Calculated properties

GGA-PBEsol run on zinc-blende GaAs (F-43m), +4.5% biaxial strain in the (001) plane (remark: doubtful) finished: mean in-plane stress, positive in tension = 4.345 GPa
GGA-PBEsol run on AgTaO₃ (R3̄c, rhombohedral) finished: bulk modulus = 199 GPa
GGA-PBEsol run on ordered In₀.₅Ga₀.₅N (R3̄m, rhombohedral) finished: bulk modulus = 199 GPa
GGA-PBEsol run on BaMg4 (I4/mmm) finished: Drude plasma energy (mean over directions) = 5.005 eV, Drude plasma energy (in the basal plane) = 5.177 eV, Drude plasma energy (along c) = 4.641 eV, resistivity times mean free path, ρλ (mean over directions) = 12.61 10⁻¹⁶ Ω m², resistivity times mean free path, ρλ (in the basal plane) = 11.59 10⁻¹⁶ Ω m², resistivity times mean free path, ρλ (along c) = 15.29 10⁻¹⁶ Ω m²
r²SCAN run on VNbCN (P3m1) finished: resistivity from phonons at 300 K (in the basal plane) = 27.62 μΩ cm, resistivity from phonons at 300 K (along c) = 31.86 μΩ cm, electron-phonon coupling constant λ = 0.598, electrons' mean free path at 300 K = 3.957 nm
GGA-PBEsol run on ordered Ga₀.₅Al₀.₅P (P4̄m2, tetragonal) (remark: without LO-TO splitting) finished: top optical phonon = 436 cm⁻¹
MACE-MPA-0 (machine-learned potential) run on ordered Sc₀.₅Ga₀.₅N (P3m1, trigonal) finished: volume = 13 Å³ per atom
PET-MAD-S 1.6 (machine-learned potential) run on Zr2TiN (P63/mmc) finished: volume = 17 Å³ per atom